Simulation summary

* MnFe5In4 [P4/mmm]: OFR2 magnetic moment 1.22 μB per atom
* Y2SSe2 [R3m]: LDA (VWN) hole mass (harmonic mean over directions) 0.965 m_e